First-principles data

crystal, space group, case, functional, remark, result, measured
hexagonal VWS4, No. 187, -, HSEsol, -, largest local magnetic moment (spin contribution) 0.964 μB, -
Cs2Mn4Zn2O7, P42/mnm, -, r2SCAN meta-GGA, -, largest local magnetic moment (spin contribution) 4.410 μB, -
Ca2CoCrO5, Cc, -, r2SCAN meta-GGA, -, largest local magnetic moment (spin contribution) 2.870 μB, -
monoclinic NiAl2Li3O6, No. 12, -, MS2, -, largest local magnetic moment (spin contribution) 0.829 μB, -
orthorhombic Ga2Cd3Ni3Fe2, No. 63, -, DFT (PBE), -, largest local magnetic moment (spin contribution) 2.460 μB, -
Mn2SnO5, Cmcm, -, PBE+U, -, largest local magnetic moment (spin contribution) 3.860 μB, -
orthorhombic VNiLiO4, No. 63, -, PBE+U, -, largest local magnetic moment (spin contribution) 1.754 μB, -
monoclinic V2FeRbO7, No. 13, -, r2SCAN meta-GGA, -, largest local magnetic moment (spin contribution) 4.090 μB, -
cubic perovskite KMnF3, Pm-3m, +2% biaxial strain in the (001) plane, DFT (PBEsol), -, largest local magnetic moment (spin contribution) 4.376 μB; E_strain 3.921 meV per atom; mean biaxial stress (tension positive) 2.440 GPa, "unstrained KMnF3 (perovskite, Pm-3m): ordered moment = 5 μB (for Mn)"
orthorhombic Cr4BiLiO8, No. 44, -, PW91, -, largest local magnetic moment (spin contribution) 2.700 μB, -
V3Se4S2, -, "sheet, on the lattice of Sn3Se4S2", r2SCAN meta-GGA, -, largest local magnetic moment (spin contribution) 1.709 μB, -
RuFeBr6, -, "sheet, -1.6% biaxial strain in its plane", HSE06 hybrid DFT, doubtful, largest local magnetic moment (spin contribution) 3.992 μB, -